Simulation summary

compound; theory; remark; hole barrier [eV]
amorphous Al0.6Be0.4O1.3 on top of GaN; r2SCAN with hybrid band edges; a learned potential made the glass; 1.81
MnTl on amorphous Al2O3; r2SCAN with HSE06 band edges; "a learned potential made the glass; doubtful"; 4.47